With optB88-vdW, we obtain for La2Ag3Al [Fmmm] a near-Fermi-level density of states (DOS, window half-width ≈ 0.4 eV) of 0.835 states/eV per atom.
With DFT-PBEsol, we obtain for RhPdIn2 [Pm-3m] a near-Fermi-level density of states (DOS, window half-width ≈ 0.4 eV) of 0.507 states/eV per atom.
Calculations on Be5Fe [F-43m] (spin-polarized, FM) with DFT-r2SCAN yield a near-Fermi-level density of states (DOS, window half-width ≈ 0.4 eV) of 0.421 states/eV per atom, a spin polarization near the Fermi level of -68.57 % and a largest local magnetic moment (spin contribution) of 1.860 μB.
Calculations on Ta3VS6Se2 [P3m1] with DFT-r2SCAN yield a near-Fermi-level density of states (DOS, window half-width ≈ 0.4 eV) of 0.408 states/eV per atom and a largest local magnetic moment (spin contribution) of 1.038 μB.
Calculations on W3MoN4 [Fdd2] with DFT-r2SCAN yield a near-Fermi-level density of states (DOS, window half-width ≈ 0.4 eV) of 0.518 states/eV per atom and a total energy with respect to the Imm2-ordered phase of 1.427 meV/atom.
With DFT-r2SCAN, we obtain for Mn3IrRhSe8 [Cm] (at 4 GPa) (remark: not the ground state) a near-Fermi-level density of states (DOS, window half-width ≈ 0.4 eV) of 0.424 states/eV per atom, a spin polarization near the Fermi level of 24.02 % and a largest local magnetic moment (spin contribution) of 3.886 μB.
Calculations on Ti6O [P-31c] ((0001) in-plane biaxial strain of +2%) with DFT-HSE06 yield a near-Fermi-level density of states (DOS, window half-width ≈ 0.4 eV) of 0.455 states/eV per atom.
With DFT-r2SCAN, we obtain for Ba4Pd4Li3AgZn4 [R3m] a near-Fermi-level density of states (DOS, window half-width ≈ 0.4 eV) of 0.496 states/eV per atom, a Hill shear modulus of 15.11 GPa, an E_Hill of 40.39 GPa, a C11 of 77.73 GPa, a C12 of 41.05 GPa and a C13 of 22.61 GPa.
With DFT (LDA), we obtain for Ti8Al4CN3 [P-3m1] (uniaxially strained by -1% along [1-100]) a near-Fermi-level density of states (DOS, window half-width ≈ 0.4 eV) of 0.438 states/eV per atom.
With DFT-r2SCAN, we obtain for TiIr2 [I4_1/amd] a near-Fermi-level density of states (DOS, window half-width ≈ 0.4 eV) of 0.629 states/eV per atom.
Calculations on TaCo4Ge6 [I-42m] with DFT-r2SCAN (remark: doubtful: the average over energy may be far from the value at the Fermi level itself, and can even change the other way) yield a near-Fermi-level density of states (DOS, window half-width ≈ 0.4 eV) of 0.495 states/eV per atom.
Calculations on BaNb3O8 [C2/m] with BEEF-vdW yield a near-Fermi-level density of states (DOS, window half-width ≈ 0.4 eV) of 0.457 states/eV per atom.
With DFT-PBEsol, we obtain for Ta3NbMo2 [I4/mmm] ((001) in-plane biaxial strain of +1%) a near-Fermi-level density of states (DOS, window half-width ≈ 0.4 eV) of 0.984 states/eV per atom, a strain energy of 3.056 meV/atom and an average in-plane stress (tensile positive) of 3.018 GPa.
With DFT-PBEsol, we obtain for W5SiN6 [P3m1] a near-Fermi-level density of states (DOS, window half-width ≈ 0.4 eV) of 0.498 states/eV per atom, a Hill shear modulus of 82.32 GPa, an E_Hill of 227.0 GPa, a C11 of 396.4 GPa, a C12 of 251.1 GPa and a C13 of 233.1 GPa.
Calculations on FeCoC [P2/m] (parallel spin alignment) with DFT-r2SCAN yield a near-Fermi-level density of states (DOS, window half-width ≈ 0.4 eV) of 0.726 states/eV per atom, a spin polarization near the Fermi level of -52.88 % and a largest local magnetic moment (spin contribution) of 2.226 μB.
Calculations on YBa2Ag3O6 [P4/mmm] (12 GPa) with r2SCAN-L yield a near-Fermi-level density of states (DOS, window half-width ≈ 0.4 eV) of 0.102 states/eV per atom.